Relaxed structures from a DFT study of these cases:
- (cyclopentadienyl)tris(dimethylamido)hafnium adsorbed on amorphous HfO2 with 6.7 F per nm²
- the reaction HfCp(NMe2)3 → Hf(C5H5)(NMe2)2* + NMe2* (HfCp(NMe2)3 = (cyclopentadienyl)tris(dimethylamido)hafnium) on amorphous HfO2 with 6.7 F per nm²
- the reaction F* + HfCp(NMe2)3 → NMe2* + Hf(C5H5)F(NMe2)2 (HfCp(NMe2)3 = (cyclopentadienyl)tris(dimethylamido)hafnium) on amorphous HfO2 with 6.7 F per nm²

They can include metastable forms and reference structures, such as a clean host or a free molecule. Learned potentials proposed many of the starting structures, and made any amorphous part.

A slab (C2F7H12Hf28NO55), relaxed in r2SCAN+rVV10 with the first 49 atoms held:
105
Lattice="11.0452 0 0 -0.3012 10.8186 0 0 0 35" pbc="T T F"
H 3.936 6.808 6
O 4.146 7.474 6.655
H 0.503 1.544 7.021
H 2.618 3.776 7.006
O 1.034 0.885 7.479
O 1.971 3.436 7.627
H 6.892 8.544 7.691
O 1.544 9.102 7.87
O 9.528 8.735 8.066
Hf 3.057 7.979 8.209
H 4.377 10.627 8.22
O 2.018 6.307 8.3
O 4.565 9.685 8.312
O 6.901 8.256 8.61
Hf -0.088 9.996 8.558
O 10.165 4.413 8.75
Hf 2.333 1.742 8.914
O 4.261 1.958 8.916
Hf 1.026 4.792 8.981
H 6.879 6.044 8.958
O 9.872 0.572 9.287
O 6.962 5.309 9.578
O 7.57 2.533 9.751
Hf 8.725 8.243 9.782
O 1.72 0.124 9.932
Hf 5.617 9.168 10.042
O 1.548 3.061 10.13
Hf 8.717 4.309 10.109
O 3.958 7.954 10.117
Hf 5.618 2.347 10.356
O 9.403 6.454 10.39
O 10.53 9.066 10.431
O 5.564 0.263 10.567
Hf 8.797 1.012 10.78
O 7.66 9.826 10.836
O 0.983 5.385 10.872
O 5.046 4.194 10.951
O 6.887 7.56 10.973
O 9.74 2.813 11.216
Hf 6.206 5.764 11.69
O 1.466 8.172 11.661
Hf 0.732 10.249 11.7
Hf -0.152 6.857 11.828
Hf 0.517 3.438 11.92
O 7.726 4.499 11.956
O 4.279 2.08 12.061
O 6.846 1.814 12.203
Hf 3.387 7.977 12.179
O 5.192 9.052 12.168
O 9.943 0.187 12.272
O 0.974 1.496 12.356
O 4.18 6.144 12.36
O 10.298 5.04 12.611
O 2.766 10.195 12.583
Hf 5.159 0.322 12.651
Hf 7.39 8.705 12.744
Hf 4.037 3.962 12.815
O 9.403 8.117 12.822
O 2.05 4.097 13.191
O 6.85 6.84 13.393
O 6.704 10.459 13.512
Hf 7.389 3.178 13.608
O 5.776 4.395 13.657
O 0.41 9.893 13.732
O 0.4 6.852 13.934
Hf 10.736 1.062 14.003
O 2.978 8.088 14.229
O 8.799 1.777 14.346
O -0.042 3.143 14.256
O 3.796 2.728 14.543
O 4.444 0.104 14.553
Hf 10.297 5.131 14.597
O 8.313 4.736 14.745
Hf 10.127 8.61 14.776
Hf 2.221 10.101 14.759
O 7.859 8.671 14.922
O 1.536 1.175 15.034
O 6.401 1.899 14.973
Hf 1.918 3.306 15.133
Hf 7.788 0.224 15.184
Hf 7.482 6.601 15.246
O 3.309 5.169 15.388
Hf 1.925 6.838 15.392
O 9.516 10.513 15.363
O 9.478 6.82 15.626
F 5.52 7.149 15.842
Hf 4.629 1.6 15.907
O 0.842 5.021 15.852
O 0.961 8.605 15.862
F 3.356 0.016 16.649
F 6.454 0.171 16.739
F 5.229 3.473 16.817
Hf 4.654 5.466 16.811
F 2.866 2.636 16.874
F 6.799 5.494 16.892
F 3.172 7.058 17.033
N 4.237 5.337 18.775
H 6.09 4.332 19.008
H 2.371 6.276 18.991
C 5.179 4.554 19.566
C 3.078 5.688 19.57
H 4.738 3.598 19.883
H 2.567 4.787 19.934
H 3.373 6.278 20.447
H 5.471 5.106 20.469

A slab (C2F7H12Hf28NO55), relaxed in r2SCAN+rVV10 with the first 49 atoms held:
105
Lattice="11.0452 0 0 -0.3012 10.8186 0 0 0 35" pbc="T T F"
H 3.936 6.808 6
O 4.146 7.474 6.655
H 0.503 1.544 7.021
H 2.618 3.776 7.006
O 1.034 0.885 7.479
O 1.971 3.436 7.627
H 6.892 8.544 7.691
O 1.544 9.102 7.87
O 9.528 8.735 8.066
Hf 3.057 7.979 8.209
H 4.377 10.627 8.22
O 2.018 6.307 8.3
O 4.565 9.685 8.312
O 6.901 8.256 8.61
Hf -0.088 9.996 8.558
O 10.165 4.413 8.75
Hf 2.333 1.742 8.914
O 4.261 1.958 8.916
Hf 1.026 4.792 8.981
H 6.879 6.044 8.958
O 9.872 0.572 9.287
O 6.962 5.309 9.578
O 7.57 2.533 9.751
Hf 8.725 8.243 9.782
O 1.72 0.124 9.932
Hf 5.617 9.168 10.042
O 1.548 3.061 10.13
Hf 8.717 4.309 10.109
O 3.958 7.954 10.117
Hf 5.618 2.347 10.356
O 9.403 6.454 10.39
O 10.53 9.066 10.431
O 5.564 0.263 10.567
Hf 8.797 1.012 10.78
O 7.66 9.826 10.836
O 0.983 5.385 10.872
O 5.046 4.194 10.951
O 6.887 7.56 10.973
O 9.74 2.813 11.216
Hf 6.206 5.764 11.69
O 1.466 8.172 11.661
Hf 0.732 10.249 11.7
Hf -0.152 6.857 11.828
Hf 0.517 3.438 11.92
O 7.726 4.499 11.956
O 4.279 2.08 12.061
O 6.846 1.814 12.203
Hf 3.387 7.977 12.179
O 5.192 9.052 12.168
O 9.941 0.187 12.272
O 0.973 1.496 12.355
O 4.18 6.144 12.36
O 10.298 5.04 12.61
O 2.765 10.195 12.583
Hf 5.161 0.323 12.651
Hf 7.39 8.705 12.744
Hf 4.037 3.962 12.815
O 9.403 8.116 12.823
O 2.05 4.097 13.191
O 6.849 6.841 13.393
O 6.705 10.459 13.513
Hf 7.389 3.178 13.609
O 5.776 4.395 13.657
O 0.409 9.893 13.732
O 0.4 6.851 13.933
Hf 10.736 1.062 14.003
O 2.979 8.087 14.229
O 8.799 1.778 14.346
O -0.042 3.143 14.256
O 3.797 2.729 14.543
O 4.445 0.104 14.553
Hf 10.298 5.131 14.596
O 8.313 4.736 14.743
Hf 10.127 8.61 14.777
Hf 2.221 10.101 14.758
O 7.86 8.671 14.922
O 1.537 1.174 15.033
O 6.401 1.901 14.974
Hf 1.918 3.308 15.133
Hf 7.789 0.224 15.185
Hf 7.483 6.6 15.245
O 3.308 5.168 15.391
Hf 1.925 6.838 15.392
O 9.516 10.513 15.364
O 9.478 6.82 15.626
F 5.521 7.148 15.845
Hf 4.629 1.6 15.908
O 0.842 5.021 15.853
O 0.96 8.604 15.862
F 3.356 0.015 16.648
F 6.455 0.171 16.739
F 5.226 3.471 16.825
Hf 4.656 5.467 16.814
F 2.864 2.635 16.874
F 6.8 5.49 16.888
F 3.171 7.057 17.033
N 4.257 5.36 18.782
H 6.104 4.342 19.004
H 2.394 6.307 19.009
C 5.209 4.591 19.576
C 3.11 5.729 19.588
H 4.765 3.651 19.931
H 2.604 4.836 19.979
H 3.419 6.336 20.449
H 5.526 5.166 20.455

A slab (F8H6Hf28O55), relaxed in r2SCAN+rVV10 with the first 49 atoms held:
97
Lattice="11.0452 0 0 -0.3012 10.8186 0 0 0 35" pbc="T T F"
H 3.936 6.808 6
O 4.146 7.474 6.655
H 0.503 1.544 7.021
H 2.618 3.776 7.006
O 1.034 0.885 7.479
O 1.971 3.436 7.627
H 6.892 8.544 7.691
O 1.544 9.102 7.87
O 9.528 8.735 8.066
Hf 3.057 7.979 8.209
H 4.377 10.627 8.22
O 2.018 6.307 8.3
O 4.565 9.685 8.312
O 6.901 8.256 8.61
Hf -0.088 9.996 8.558
O 10.165 4.413 8.75
Hf 2.333 1.742 8.914
O 4.261 1.958 8.916
Hf 1.026 4.792 8.981
H 6.879 6.044 8.958
O 9.872 0.572 9.287
O 6.962 5.309 9.578
O 7.57 2.533 9.751
Hf 8.725 8.243 9.782
O 1.72 0.124 9.932
Hf 5.617 9.168 10.042
O 1.548 3.061 10.13
Hf 8.717 4.309 10.109
O 3.958 7.954 10.117
Hf 5.618 2.347 10.356
O 9.403 6.454 10.39
O 10.53 9.066 10.431
O 5.564 0.263 10.567
Hf 8.797 1.012 10.78
O 7.66 9.826 10.836
O 0.983 5.385 10.872
O 5.046 4.194 10.951
O 6.887 7.56 10.973
O 9.74 2.813 11.216
Hf 6.206 5.764 11.69
O 1.466 8.172 11.661
Hf 0.732 10.249 11.7
Hf -0.152 6.857 11.828
Hf 0.517 3.438 11.92
O 7.726 4.499 11.956
O 4.279 2.08 12.061
O 6.846 1.814 12.203
Hf 3.387 7.977 12.179
O 5.192 9.052 12.168
O 9.942 0.186 12.27
O 0.973 1.496 12.354
O 4.182 6.146 12.361
O 10.298 5.042 12.612
O 2.767 10.194 12.584
Hf 5.16 0.323 12.652
Hf 7.39 8.705 12.744
Hf 4.038 3.961 12.815
O 9.405 8.119 12.823
O 2.051 4.094 13.187
O 6.862 6.836 13.388
O 6.705 10.458 13.515
Hf 7.39 3.179 13.608
O 5.777 4.398 13.658
O 0.41 9.893 13.732
O 0.402 6.853 13.934
Hf 10.733 1.061 14.001
O 2.974 8.086 14.233
O 8.798 1.779 14.342
O -0.043 3.143 14.253
O 3.796 2.723 14.537
O 4.445 0.111 14.553
Hf 10.302 5.129 14.597
O 8.314 4.735 14.751
Hf 10.124 8.613 14.775
Hf 2.224 10.107 14.757
O 7.856 8.666 14.925
O 1.534 1.175 15.031
O 6.404 1.905 14.975
Hf 1.919 3.3 15.128
Hf 7.785 0.229 15.187
Hf 7.491 6.597 15.243
O 3.316 5.158 15.373
Hf 1.911 6.851 15.404
O 9.512 10.514 15.359
O 9.484 6.82 15.621
O 0.853 5.023 15.843
F 5.477 7.113 15.761
Hf 4.632 1.605 15.914
O 0.957 8.608 15.864
F 3.353 0.021 16.642
F 6.434 0.169 16.728
F 5.228 3.51 16.782
Hf 4.64 5.487 16.776
F 2.877 2.643 16.865
F 6.78 5.552 16.91
F 3.183 7.05 17.045
F 4.227 5.272 18.609

A slab (C11F8H29Hf29N3O55), relaxed in r2SCAN+rVV10 with the first 49 atoms held:
135
Lattice="11.0452 0 0 -0.3012 10.8186 0 0 0 35" pbc="T T F"
H 3.936 6.808 6
O 4.146 7.474 6.655
H 0.503 1.544 7.021
H 2.618 3.776 7.006
O 1.034 0.885 7.479
O 1.971 3.436 7.627
H 6.892 8.544 7.691
O 1.544 9.102 7.87
O 9.528 8.735 8.066
Hf 3.057 7.979 8.209
H 4.377 10.627 8.22
O 2.018 6.307 8.3
O 4.565 9.685 8.312
O 6.901 8.256 8.61
Hf -0.088 9.996 8.558
O 10.165 4.413 8.75
Hf 2.333 1.742 8.914
O 4.261 1.958 8.916
Hf 1.026 4.792 8.981
H 6.879 6.044 8.958
O 9.872 0.572 9.287
O 6.962 5.309 9.578
O 7.57 2.533 9.751
Hf 8.725 8.243 9.782
O 1.72 0.124 9.932
Hf 5.617 9.168 10.042
O 1.548 3.061 10.13
Hf 8.717 4.309 10.109
O 3.958 7.954 10.117
Hf 5.618 2.347 10.356
O 9.403 6.454 10.39
O 10.53 9.066 10.431
O 5.564 0.263 10.567
Hf 8.797 1.012 10.78
O 7.66 9.826 10.836
O 0.983 5.385 10.872
O 5.046 4.194 10.951
O 6.887 7.56 10.973
O 9.74 2.813 11.216
Hf 6.206 5.764 11.69
O 1.466 8.172 11.661
Hf 0.732 10.249 11.7
Hf -0.152 6.857 11.828
Hf 0.517 3.438 11.92
O 7.726 4.499 11.956
O 4.279 2.08 12.061
O 6.846 1.814 12.203
Hf 3.387 7.977 12.179
O 5.192 9.052 12.168
O 9.947 0.176 12.263
O 0.977 1.492 12.337
O 4.189 6.149 12.376
O 10.294 5.044 12.605
O 2.787 10.216 12.594
Hf 5.141 0.313 12.669
Hf 7.393 8.712 12.729
O 9.412 8.123 12.815
Hf 4.054 3.939 12.857
O 2.067 4.082 13.18
O 6.893 6.836 13.371
O 6.691 10.452 13.502
Hf 7.412 3.178 13.597
O 5.795 4.401 13.683
O 0.423 9.894 13.72
O 0.407 6.853 13.917
Hf 10.746 1.07 13.982
O -0.029 3.153 14.22
O 2.97 8.105 14.225
O 8.833 1.799 14.314
O 4.48 0.088 14.62
O 3.799 2.723 14.648
Hf 10.312 5.124 14.59
Hf 2.228 10.128 14.746
O 8.33 4.735 14.761
Hf 10.137 8.621 14.76
O 7.876 8.678 14.914
O 1.533 1.188 15.002
O 6.471 1.929 15.011
Hf 1.917 3.284 15.125
Hf 7.832 0.217 15.152
Hf 7.528 6.605 15.219
O 3.299 5.204 15.348
O 9.546 10.515 15.343
Hf 1.898 6.856 15.373
O 9.508 6.828 15.615
F 5.486 7.135 15.651
O 0.847 5.033 15.845
O 0.951 8.616 15.859
Hf 4.784 1.558 16.023
F 3.196 0.039 16.648
Hf 4.661 5.57 16.7
F 5.171 3.618 16.753
H 5.188 9.179 16.808
N 6.542 0.177 16.901
H 10.249 1.766 16.879
F 6.801 5.637 16.907
F 3.187 7.111 16.995
F 2.551 2.738 17.051
H 7.639 1.921 17.437
C 5.778 9.753 17.522
H 0.301 2.997 17.551
C 10.778 2.095 17.791
C 7.284 0.986 17.891
H 6.617 9.128 17.868
H 1.855 9.458 18.017
H 9.902 10.336 17.991
F 4.475 1.535 18.095
H 8.151 0.445 18.286
N 0.567 1.052 18.334
H 5.147 9.973 18.392
H 9.992 2.405 18.504
F 4.397 5.561 18.589
H 6.645 1.262 18.736
H 3.256 8.684 18.771
C 10.473 10.793 18.816
Hf 2.507 1.383 18.968
C 2.314 9.205 18.97
H 2.036 4.494 19.133
H 0.016 10.012 19.29
H 1.652 8.482 19.47
H 10.041 0.337 19.559
C 2.277 3.714 19.839
H 4.497 3.727 19.824
N 2.521 10.374 19.821
C 3.582 3.313 20.211
C 1.353 2.907 20.544
H 0.278 2.961 20.476
H 3.897 9.298 21.001
C 3.469 2.256 21.129
C 2.972 9.884 21.109
C 2.088 1.994 21.332
H 4.296 1.733 21.582
H 2.226 9.209 21.552
H 3.165 10.683 21.817
H 1.665 1.234 21.97
